Calculated properties

1. CaY2Ag3 [No. 164]: DFT-r2SCAN hyperbolic bandwidth 0.00 eV, average interband dielectric loss factor ε″ over the 800–2500 nm band 22
2. VHBrCl6 [No. 1]: r2SCAN+rVV10 average atomic basin volume of vanadium from Bader analysis 8.7 Å3, average atomic basin volume of hydrogen from Bader analysis 3.9 Å3, average atomic basin volume of bromine from Bader analysis 31.6 Å3, average atomic basin volume of chlorine from Bader analysis 30.0 Å3